{"formula": "monoclinic ZrO2", "sg": "P21/c", "case": "Nb on Zr's site, net spin 0 μB at charge +1 and 1 μB at charge 0", "xc": "HISS", "remark": "such barriers missed their lab check, and real ones can be far lower", "electron capture barrier Eb (classical, CCD, initial charge state q = +1) [eV]": 0.23, "electron capture barrier from Marcus theory (initial charge state +1) [eV]": 0.22}